When a Ta substitutional in diamond-cubic Ge (at the measured lattice, charge -1, spin 1, about Td symmetry, nucleus: Ge with 4 Ge at 2.44 to 2.45 Å, 6.19 Å from the atom with the most spin, mean of 12 alike) is calculated with r2SCAN on HSE06 geometries (remark: the isotropic part lacks core polarization), the isotropic hyperfine coupling A_iso of the ⁷³Ge nucleus is -0.57 MHz and the ⁷³Ge axial hyperfine parameter b (defined by A∥ = a + 2b) is -0.09 MHz.
When a Bi substitutional adjacent to a S substitutional in c-Si (charge +1, C3v symmetry, atom: the defect's S, with 3 Si as neighbours) is calculated with PBEsol at r2SCAN's lattice, the Einstein wavenumber ν̃_E in the stiffest direction with the remaining atoms held fixed (supercell of 64 sites, one k-point) is 284 cm-1.
We ran LAK on r2SCAN geometries on an H atom (neighbours Zn at 1.67 Å (which has 3 O), Zn at 1.70 Å (3 O); nearest O at 2.47 and 2.49 Å) at an O vacancy holding one H (charge 0; as H on metal; the missing O was bonded to 2 Ga and 2 Zn; nearest metals Zn at 1.7 Å, Zn at 2.0 Å, Ga at 2.2 Å, Ga at 2.4 Å and Zn at 3.4 Å) in amorphous InGaZnO4 (remark: a learned potential made the glass; this form is never the stable one in HSE06) and found that its s-channel spin population in the atom's projector augmented-wave sphere is 0.003 electrons.
When a Ga atom (neighbours O at 1.84, 1.85 and 1.88 Å; H at 1.66 Å; nearest metal Ga at 3.10 Å; 1.66 Å from the defect) at an O vacancy holding one H (charge +1; as H on metal; the missing O was bonded to 3 Ga; nearest metals Ga at 1.7 Å, Ga at 2.1 Å, Ga at 2.2 Å, Ga at 3.4 Å and Ga at 3.6 Å) in amorphous In-Ga mixed oxide with a molar In-to-Ga ratio of 1:5 is calculated with r2SCAN ΔSCF (remark: not checked against measurements; a learned potential made the glass; the structure isn't a minimum in HSE06; without the cell's charged background, about 0.2 eV higher per unit of positive charge), the Ga 2p XPS binding energy shift vs. the mean over Ga atoms in the defect-free film is 0.73 eV.
When a substitutional Sr impurity at the Hf site adjacent to a substitutional Zr impurity at the Hf site in m-HfO₂ (charge -1, spin 1/2, about C1 symmetry, nucleus: Zr with 7 O at 1.94 to 2.29 Å, part of the defect, 3.84 Å from the atom with the most spin) is calculated with r2SCAN on HSE06 geometries (remark: the isotropic part lacks core polarization; in a test radical the isotropic part was over 25% off the all-electron value), the axial hyperfine parameter b of ⁹¹Zr (defined by A∥ = a + 2b) is -0.09 MHz.
When an adatom of Hf on free-standing monolayer 1T-SnS2 is calculated with dielectric-dependent range-separated hybrid r2SCAN (remark: a charge is only barely stable; such values missed their lab check), the (1-/2-) charge transition level above the VBM is 2.91 eV, the (1-/2-) charge transition level below the CBM is 0.67 eV and the (-1/-2) charge transition level relative to the vacuum level is -5.11 eV.
We ran rev-vdW-DF2 on an ordered monolayer of the phosphonic acid C11H26NO3P (R-PO(OH)2 → RPO3H* + ½ H2, R = 11-aminoundecyl) on uncoated TiN(100) substrate (3.2 molecules per nm², 2 per cell) (remark: this kind of calculation missed its lab check) and found that its monolayer height, measured from the uncoated surface's highest atom to the molecules' highest atom with H omitted is 11.4 angstrom.
We ran HSE06 on r2SCAN geometries on an O atom (bonded to 2 Ga and 2 Zn; to 3 Ga and 1 Zn without the defect; 1.51 Å from the defect) at an O vacancy holding one H (charge +1; as H on metal; the missing O was bonded to 1 Ga and 3 Zn; nearest metals Zn at 2.0 Å, Zn at 2.0 Å, Ga at 2.1 Å, Zn at 2.1 Å and Ga at 3.2 Å) in amorphous Ga-Zn mixed oxide with a molar Ga-to-Zn ratio of 1:1 (remark: such values missed their lab check; a learned potential made the glass) and found that its C_Q (e²qQ/h) of ¹⁷O is -4.06 MHz.